Calculated properties

orthorhombic cesium manganese telluride Cs$_2$MnTe$_3$ in Cmcm
functional: r²SCAN+rVV10
5p orbital population per Cs atom (occupied states): 6.0
centroid of the occupied Cs 5p PDOS (E$_F$ = 0): -8.58 eV
3d orbital population per Mn atom (occupied states): 5.4
centroid of the occupied Mn 3d PDOS (E$_F$ = 0): -2.91 eV
5s orbital population per Te atom (occupied states): 1.9
centroid of the occupied Te 5s PDOS (E$_F$ = 0): -10.48 eV

monoclinic intermetallic Sr$_2$AgAu$_3$ in Cm
functional: r²SCAN
stiffness coefficient c$_{11}$: 83.8 GPa
stiffness coefficient c$_{12}$: 51.5 GPa
stiffness coefficient c$_{13}$: 37.4 GPa
stiffness coefficient c$_{22}$: 104 GPa
stiffness coefficient c$_{23}$: 52.6 GPa
stiffness coefficient c$_{33}$: 76.3 GPa

orthorhombic manganese iridium silicide MnIrSi in Pnma
functional: r²SCAN
nearest-neighbour bond length d(Ir–Si): 2.34 Å
nearest-neighbour bond length d(Mn–Si): 2.68 Å

trigonal AsSeCl in P3m1
functional: r²SCAN+rVV10
nearest-neighbour bond length d(As–Se): 2.58 Å
nearest-neighbour bond length d(As–Cl): 2.72 Å